First-principles data

## amorphous In-Ga-Zn oxide (In:Ga:Zn = 2:3:1), H atom (neighbours Zn at 1.74 Å (which has 4 O), Zn at 1.96 Å (5 O), In at 2.44 Å (5 O); nearest O at 2.65 and 2.75 Å) at interstitial H (charge -1; as H on metal; nearest metals Zn at 1.7 Å, Zn at 2.0 Å, In at 2.4 Å, In at 2.8 Å and Ga at 3.6 Å)
LAK on r2SCAN geometries results
remark: such values missed their lab check, which had only other elements; a learned potential made the glass; usually not the lowest form at this charge; includes a lasting rearrangement of the glass
quadrupole coupling C_Q of ²H: 0.037 MHz
field-gradient asymmetry η: 0.47

## amorphous In-Ga-Zn oxide (In:Ga:Zn = 4:1:1), H atom (neighbours Zn at 1.56 Å (which has 3 O), In at 2.35 Å (6 O); nearest O at 2.66 and 2.67 Å) at interstitial H (charge -1; as H on metal; nearest metals Zn at 1.6 Å, In at 2.4 Å, Ga at 2.9 Å, In at 3.0 Å and In at 3.0 Å)
LAK on r2SCAN geometries results
remark: such values missed their lab check, which had only other elements; a learned potential made the glass; usually not the lowest form at this charge
quadrupole coupling C_Q of ²H: 0.067 MHz
field-gradient asymmetry η: 0.22